Calculated properties

compound & symmetry & theory & result \\
\hline
monoclinic MnNiP$_{4}$ & P2/m & PBEsol & lowest optical phonon at the zone centre (negative if imaginary) 197.4 cm⁻¹ \\
tetragonal MgGaAl & I4mm & HSE12s & lowest optical phonon at the zone centre (negative if imaginary) 106.3 cm⁻¹ \\
monoclinic ordered SnSe$_{1.25}$S$_{0.75}$ & Cm & HSE06 & calculated band gap 1.18 eV \\
Cu2Sb & Fm-3m & WC & density of states within about 0.2 eV of the Fermi level 0.368 states/eV per atom; mean Fermi velocity 9.187 10⁵ m/s \\